First-principles data

Pb3MgZnSn3S8 (Cm) by LDA (remark: doubtful: it includes the strain energy of another functional's geometry) → energy of mixing ΔE_mix (reference states: Pb3Mg2Sn3S8 and Pb3Zn2Sn3S8, both in space group Cm) 14.17 meV/atom